Computed values

crystal; space group; case; functional; remark; result
β-Si3N4(0001) with 6.0 F and 6.0 NH per nm²; -; "C atom (bonded to 3 H and Al; one of 2 alike) of intact adsorbed AlMe2(OiPr), at a coverage of 0.67/nm²"; r2SCAN on r2SCAN+rVV10 geometries; at best metastable, as a reacted form is lower; "net Bader charge of the carbon atom in the ground state -0.72 e; Bader charge on core-ionised C, counting the hole's positive charge -1.37 e; adsorbate Bader electron gain in the core-hole state (overstates charge transfer) 0.05"
bare GaN(10-10); -; "C atom (in C5HF6O2; bonded to 3 F and C; C-F 1.31 to 1.47 Å, C-C 1.50 Å) of reacted hexafluoroacetylacetone (enol) (split into C5HF6O2 (on Ga and N) and H (on N)), coverage 1.01 per nm²"; r2SCAN on r2SCAN+rVV10 geometries; "other products may be lower; less sure, as electrons probably drifted into a level that the hole pulls down"; "Bader charge on core-ionised C, counting the hole's positive charge 0.80 e; adsorbate Bader electron gain in the core-hole state (overstates charge transfer) 0.24"
diamond(111) slab whose top C atoms each bear a single H; -; "surface C atom (bonded to 3 C, and to Zn of the adsorbate; level with the adsorbate-free surface's top heavy atom) beside the adsorbed product of the step C-H* + ZnEt2 → C-ZnEt* + C2H6, at a coverage of 1.14/nm²"; r2SCAN on r2SCAN+rVV10 geometries; the product may have lower forms; "net Bader charge of the carbon atom in the ground state -0.27 e; Bader charge on core-ionised C, counting the hole's positive charge -1.08 e"
bare (0001)-oriented slab of hexagonal La2O3; -; "C atom (in C4F3; bonded to C and F, and to O of the surface; C-C 1.34 Å, C-F 1.36 Å, C-surface O 1.26 Å) of reacted hexafluorobutadiene (split into 3 × F (on La) and C4F3 (on La and O)), at a coverage of 0.83/nm²"; r2SCAN on r2SCAN+rVV10 geometries; other products may be lower; net Bader charge of the carbon atom in the ground state 1.36 e
F/Si(100)-(2×1) (1 ML, one F per dimer atom); -; "C atom (bonded to 3 H and N; C-N 1.47 Å; one of 2 alike) of intact adsorbed Sn(NMe2)4, at a coverage of 0.85/nm²"; r2SCAN on r2SCAN+rVV10 geometries; at best metastable, as a reacted form is lower; "net Bader charge of the carbon atom in the ground state 0.32 e; Bader charge on core-ionised C, counting the hole's positive charge -0.81 e; adsorbate Bader electron gain in the core-hole state (overstates charge transfer) 0.16; initial-state C 1s CLS range over like atoms (max − min) 0.14 eV"
one additional C atom incorporated in an amorphous Ta4N5 matrix; -; one cell, deepest site, nearby atoms: Ta (2.11, 2.18, 2.22, 2.24, 2.26 Å); r2SCAN meta-GGA; "a most stable site has a host atom moved to another place, and a lower one may have been missed; a learned potential made the glass"; "partial charge on carbon from Bader analysis -1.83 e; C partial volume (approx.) 6.3 Å3; largest displacement magnitude among host atoms (on N) 2.41 angstrom"
bare Ge(100), with buckled dimers (p(2×2)); -; "C atom (in C6H18N3Sn; bonded to 3 H and N; one of 6 alike) of the adsorbed product of the step Sn(NMe2)4 → Sn(NMe2)3* + NMe2*, coverage 0.78 per nm²"; r2SCAN on r2SCAN+rVV10 geometries; the product may have lower forms; "net Bader charge of the carbon atom in the ground state 0.32 e; Bader charge on core-ionised C, counting the hole's positive charge -0.80 e; adsorbate Bader electron gain in the core-hole state (overstates charge transfer) 0.26; initial-state C 1s CLS range over like atoms (max − min) 0.19 eV"
W(110) (clean surface); -; C atom (bonded to 3 C, and to W of the surface) of intact adsorbed benzaldehyde, at a coverage of 0.88/nm²; r2SCAN on r2SCAN+rVV10 geometries; -; "net Bader charge of the carbon atom in the ground state -0.19 e; Bader charge on core-ionised C, counting the hole's positive charge -1.26 e; adsorbate Bader electron gain in the core-hole state (overstates charge transfer) 0.89"
bare, unpassivated (100) TiN; -; "C atom (bonded to O and Co, and to Ti of the surface; one of 2 alike) of intact adsorbed CoCp(CO)2, at a coverage of 0.86/nm²"; r2SCAN on r2SCAN+rVV10 geometries; partly dissociated, with a bond stretched by over 18%; "net Bader charge of the carbon atom in the ground state 0.75 e; Bader charge on core-ionised C, counting the hole's positive charge 0.07 e; adsorbate Bader electron gain in the core-hole state (overstates charge transfer) 0.88"
hydroxylated β-Ga2O3(010) surface with 5.8 terminal and 5.8 bridging OH groups per nm²; -; "C atom (in C4H10Ga; bonded to 3 H and C; C-C 1.54 Å) of the adsorbed product of the step O-H* + GaEt3 → O-GaEt2* + C2H6, at a coverage of 0.73/nm²"; r2SCAN on r2SCAN+rVV10 geometries; the product may have lower forms; "net Bader charge of the carbon atom in the ground state 0.02 e; Bader charge on core-ionised C, counting the hole's positive charge -1.07 e; adsorbate Bader electron gain in the core-hole state (overstates charge transfer) 0.12"
surface-hydroxylated bixbyite-structured In2O3(111) bearing 3.4 bridge-bonded OH per nm²; -; "C atom (in C5H5Mg; bonded to H, 2 C and Mg; one of 5 alike) of the adsorbed product of the step O-H* + MgCp2 → O-Mg(C5H5)* + CpH, at a coverage of 0.56/nm²"; r2SCAN on r2SCAN+rVV10 geometries; the product may have lower forms; "net Bader charge of the carbon atom in the ground state -0.19 e; Bader charge on core-ionised C, counting the hole's positive charge -1.29 e; adsorbate Bader electron gain in the core-hole state (overstates charge transfer) 0.08; initial-state C 1s CLS range over like atoms (max − min) 0.19 eV"
one additional C atom incorporated in an amorphous Ta50N32O18 matrix; -; one cell, ground-state site, nearest neighbors Ta at 2.18, 2.19, 2.21, 2.27, 2.27 and 2.35 Å; r2SCAN meta-GGA; "a most stable site has a host atom moved to another place, and a lower one may have been missed; a learned potential made the glass"; "partial charge on carbon from Bader analysis -1.85 e; C partial volume (approx.) -0.2 Å3; largest displacement magnitude among host atoms (on N) 3.05 angstrom"
4H-SiC; P63mc; defect pair of P replacing C and Cl replacing C (P_C–Cl_C), 4H, charge 0, sites C[4 Si, 1.88–1.90 Å] and C[4 Si, 1.89 Å]; r2SCAN meta-GGA; -; "⟨q_Bader⟩ over 4 C atoms at 4.1 Å from the defect centre -2.74 e; ⟨q_Bader⟩ over 2 C atoms at 4.5 Å from the defect centre -2.75 e"
Co(0001) (clean surface); -; "C atom (bonded to H, C and S, and to Co of the surface; one of 2 alike) of intact adsorbed thiophene, at a coverage of 1.19/nm²"; r2SCAN on r2SCAN+rVV10 geometries; at best metastable, as a reacted form is lower; "net Bader charge of the carbon atom in the ground state -0.30 e; Bader charge on core-ionised C, counting the hole's positive charge -1.18 e; adsorbate Bader electron gain in the core-hole state (overstates charge transfer) 0.88"
Ru(0001) (clean surface); -; "C atom (bonded to N and 3 C; one of 2 alike) of intact adsorbed SiH2(NHtBu)2, at a coverage of 0.63/nm²"; r2SCAN on r2SCAN+rVV10 geometries; at best metastable, as a reacted form is lower; "net Bader charge of the carbon atom in the ground state 0.47 e; Bader charge on core-ionised C, counting the hole's positive charge -0.67 e; adsorbate Bader electron gain in the core-hole state (overstates charge transfer) 0.32; initial-state C 1s CLS range over like atoms (max − min) 0.20 eV"
bare monoclinic HfO2(-111); -; "C atom (in C4H13N2Si; bonded to 3 H and N; one of 4 alike) of the adsorbed product of the step SiH(NMe2)3 → SiH(NMe2)2* + NMe2*, coverage 0.76 per nm²"; r2SCAN on r2SCAN+rVV10 geometries; the product may have lower forms; "net Bader charge of the carbon atom in the ground state 0.30 e; Bader charge on core-ionised C, counting the hole's positive charge -0.80 e; adsorbate Bader electron gain in the core-hole state (overstates charge transfer) 0.15; initial-state C 1s CLS range over like atoms (max − min) 0.10 eV"
hydroxylated (0001) slab of wurtzite ZnO (bridging OH: 5.6 nm⁻²); -; "C atom (in C2H5; bonded to 3 H and C) of reacted GaEt3 (split into C4H10Ga (on O) and C2H5 (on Zn)), at a coverage of 0.92/nm²"; r2SCAN on r2SCAN+rVV10 geometries; "the slab has an unscreened polarization field; other products may be lower"; "net Bader charge of the carbon atom in the ground state 0.03 e; Bader charge on core-ionised C, counting the hole's positive charge -1.09 e; adsorbate Bader electron gain in the core-hole state (overstates charge transfer) 0.21"
amorphous SiO2 surface at a coverage of 4.1 F atoms per nm²; -; "C atom (bonded to 3 H and N; one of 2 alike) of intact adsorbed 1,3-dimethylimidazol-2-ylidene, at a coverage of 0.69/nm²"; r2SCAN on r2SCAN+rVV10 geometries; "one small patch, and a learned potential made the glass; the surface is metastable, as it has a lower form"; "net Bader charge of the carbon atom in the ground state 0.29 e; Bader charge on core-ionised C, counting the hole's positive charge -0.75 e; adsorbate Bader electron gain in the core-hole state (overstates charge transfer) 0.10"
clean (001) face of TiSi2 in the C54 structure; -; "C atom (in C6H18HfN3; bonded to 3 H and N; C-N 1.45 Å) of reacted HfCp(NMe2)3 (split into C6H18HfN3 (on Si and Ti) and C5H5 (on Ti)), at a coverage of 0.64/nm²"; r2SCAN on r2SCAN+rVV10 geometries; "the thin slab distorts; the surface is metastable, as it has a lower form; other products may be lower"; net Bader charge of the carbon atom in the ground state 0.35 e
Ta(110) (clean surface); -; "C atom (in C8H10O2Ru; bonded to 2 H, C and Ru; one of 2 alike) of the adsorbed product of the step Ru(dmbd)(CO)3 → Ru(dmbd)(CO)2* + CO* (dmbd = 2,3-dimethylbutadiene), at a coverage of 0.81/nm²"; r2SCAN on r2SCAN+rVV10 geometries; the product may have lower forms; "net Bader charge of the carbon atom in the ground state -0.17 e; initial-state C 1s CLS range over like atoms (max − min) 0.14 eV"
p(2×2)-O/Ir(111) (0.25 ML, fcc hollow); -; "C atom (bonded to 2 H and 2 C; one of 5 alike) of intact adsorbed (1,5-cyclooctadiene)(ethylcyclopentadienyl)iridium, at a coverage of 0.98/nm²"; r2SCAN on r2SCAN+rVV10 geometries; "the hole is probably overscreened in this small cell; a charge-transfer final state, so the main line may lie higher"; "Bader charge on core-ionised C, counting the hole's positive charge -1.07 e; adsorbate Bader electron gain in the core-hole state (overstates charge transfer) 0.56"
Pt(111) (clean surface); -; "C atom (in C2H6Ga; bonded to 3 H and Ga; one of 2 alike) of the adsorbed product of the step GaMe3 → GaMe2* + Me*, at a coverage of 0.94/nm²"; r2SCAN on r2SCAN+rVV10 geometries; "the program warned about the relaxation's electronic state; the product may have lower forms"; "net Bader charge of the carbon atom in the ground state -0.42 e; Bader charge on core-ionised C, counting the hole's positive charge -1.23 e; adsorbate Bader electron gain in the core-hole state (overstates charge transfer) 0.51; initial-state C 1s CLS range over like atoms (max − min) 0.05 eV"
one additional C atom incorporated in an amorphous W64B20N16 matrix; -; one cell, ground-state site, nearest neighbors W at 2.12, 2.12, 2.13, 2.13, 2.21 and 2.21 Å; r2SCAN meta-GGA; a learned potential made the glass; "partial charge on carbon from Bader analysis -1.62 e; C partial volume (approx.) 4.3 Å3; largest displacement magnitude among host atoms (on B) 0.38 angstrom"
Pd(111) (clean surface); -; C atom (bonded to 3 C, and to Pd of the surface) of intact adsorbed Ru(EtCp)2, at a coverage of 0.95/nm²; r2SCAN on r2SCAN+rVV10 geometries; partly dissociated, with a bond stretched by over 18%; "net Bader charge of the carbon atom in the ground state -0.06 e; Bader charge on core-ionised C, counting the hole's positive charge -1.09 e; adsorbate Bader electron gain in the core-hole state (overstates charge transfer) 0.97"
an extra C atom in amorphous MoN; -; in one cell, at the highest saddle of the easiest endless path, with nearby atoms N 1.95, N 1.97, Mo 2.01, Mo 2.10, Mo 2.15 Å away; r2SCAN meta-GGA; a learned potential made the glass; "partial charge on carbon from Bader analysis -0.57 e; C partial volume (approx.) 5.0 Å3; largest displacement magnitude among host atoms (on N) 0.36 angstrom"
ZrB2; P6/mmm; C trapped at a vacancy of Zr, C adjacent to 3 B, with B of the host shifted off the regular lattice sites; r2SCAN meta-GGA; -; "q_Bader(C) -2.04 e; C Bader volume 12.6 Å3"
Cu(111) (clean surface); -; C atom (bonded to 2 H, N and C) of intact adsorbed (3-aminopropyl)triethoxysilane, at a coverage of 0.67/nm²; r2SCAN on r2SCAN+rVV10 geometries; -; "net Bader charge of the carbon atom in the ground state 0.29 e; Bader charge on core-ionised C, counting the hole's positive charge -0.76 e; adsorbate Bader electron gain in the core-hole state (overstates charge transfer) 0.38"
GaAs; -; defect pair of Si replacing Ga and C replacing As (Si_Ga–C_As), charge 0, atom: C with 1 Si at 1.90 Å and 3 Ga at 2.10 Å, part of the defect; r2SCAN meta-GGA; -; net Bader charge on C in the ground state -1.63 e
(OH + H)/Si0.5Ge0.5(100) (Si–OH and Ge–H on each dimer, alternate sides of the row); -; "C atom (in C8H25HfN4; bonded to 3 H and N; C-N 1.46 Å; one of 2 alike) of reacted Hf(NMe2)4 (turned into C8H25HfN4 (with H from the slab, on O)), at a coverage of 0.82/nm²"; r2SCAN on r2SCAN+rVV10 geometries; "one random arrangement of the alloy; other products may be lower"; "net Bader charge of the carbon atom in the ground state 0.35 e; Bader charge on core-ionised C, counting the hole's positive charge -0.77 e; adsorbate Bader electron gain in the core-hole state (overstates charge transfer) 0.10; initial-state C 1s CLS range over like atoms (max − min) 0.08 eV"
bare alpha-Al2O3 (0001); -; "C atom (in C11H10Co2O5; bonded to O and Co; one of 5 alike) of the adsorbed product of the step CCTBA → CO* + C11H10Co2O5* (CCTBA dissociates at its Co-C bond), at a coverage of 0.73/nm²"; r2SCAN on r2SCAN+rVV10 geometries; the product may have lower forms; "net Bader charge of the carbon atom in the ground state 0.89 e; initial-state C 1s CLS range over like atoms (max − min) 0.28 eV"
bare Mo(110); -; C atom (bonded to H and 2 C, and to 2 Mo of the surface) of intact adsorbed Mo(C6H6)2, coverage 0.89 per nm²; r2SCAN on r2SCAN+rVV10 geometries; partly dissociated, with a bond stretched by over 18%; "net Bader charge of the carbon atom in the ground state -0.37 e; Bader charge on core-ionised C, counting the hole's positive charge -1.17 e; adsorbate Bader electron gain in the core-hole state (overstates charge transfer) 0.85"
clean (010)-oriented NiSi surface (Pnma convention, b shorter than a and c); -; "C atom (bonded to H and 2 C, and to Ni of the surface; one of 2 alike) of intact adsorbed CoCp(CO)2, at a coverage of 0.89/nm²"; r2SCAN on r2SCAN+rVV10 geometries; "the thin slab distorts; the surface is metastable, as it has a lower form; partly dissociated, with a bond stretched by over 18%"; net Bader charge of the carbon atom in the ground state -0.14 e